Computed values

* HfBiTe (hafnium bismuth telluride), two-dimensional crystal, bilayer, parallel stacking, Te over Te: SG4 (remark: doubtful) E_vac − EF 4.52 eV
* CoSe, sheet, two layers, turned 180°, Se over Se: LDA E_vac − EF 4.39 eV
* Mn₂SSe₂, two-dimensional crystal, bilayer, parallel stacking, Se over Se: LDA E_vac − EF 5.30 eV
* GeSb₂Se₄, two-dimensional crystal, bilayer, parallel stacking, Se over Se: rev-vdW-DF2 (remark: doubtful: the k-mesh, or the interpolation on it, may be too coarse) E_vac − EF 5.75 eV
* ErHCl, sheet, two layers, parallel, Cl over Cl: r2SCAN+D3(BJ) (remark: doubtful) E_vac − EF 4.02 eV
* NiTe (nickel telluride), two-dimensional crystal, 180°-twisted bilayer with Te directly above non-interfacial Te: vdW-DF2 (remark: doubtful) E_vac − EF 5.00 eV